compound, space group, case, measured, method, remark, result
RbTl3I4, Cmmm, -, -, PBEsol, doubtful, hole mass (harmonic mean over directions) 0.352 m_e
titanium palladium silicide TiPdSi2, "Pmmm, no. 47", -, -, PET-OMat-S (machine-learned potential), -, lowest optical phonon at the zone centre (negative if imaginary) 81.43 cm⁻¹
MgFePdPt intermetallic, "Pmm2, no. 25", -, -, r²SCAN, -, net moment 0.93 μB/atom
scandium gold gallium germanide Sc3AuGa3Ge2, "P-62m, no. 189", -, -, MACE-MPA-0 (machine-learned potential), without LO-TO splitting, top optical phonon 222 cm-1
In4PSb3, R3m, -1.5% uniaxial strain along [0001], -, r²SCAN, -, volume 32.5 Å³/atom
zinc gallium selenide Zn3Ga2Se6, "R3, no. 146", -2% biaxial strain in the (10-10) plane, -, PBEsol, -, volume 22.8 Å³/atom
PdTe (palladium monotelluride), "F-43m, no. 216", -, "PdTe (NiAs type, P63/mmc): band gap 0 eV (a metal, no gap)", HSE06, -, calculated band gap 0.00 eV
NiIr2Cu3 intermetallic, "Pmmm, no. 47", -, -, SevenNet-l3i5 (machine-learned potential), -, energy of formation 0.10 eV/atom
calcium rhenium fluoride CaReF6, "R-3, no. 148", -0.8% uniaxial strain along [0001], -, PBEsol+SOC, -, "largest spin moment on one atom 2.360 μB; largest orbital moment on one atom, in size 0.156 μB"
CrOs3Al2 intermetallic, "Cmmm, no. 65", -, -, PBEsol+DMFT, -, largest lasting moment of a d shell in the paramagnet 0.721 μB; largest instantaneous moment of a d shell 2.004 μB; mass enhancement of the quasiparticles 1.320
indium manganese vanadium bromide InMnVBr6, "P312, no. 149", -, -, PBEsol, -, energy of formation -0.89 eV/atom
Mn2Ir4TlAl intermetallic, "P4/mmm, no. 123", -, -, PBEsol, not the ground state, energy of formation -0.16 eV/atom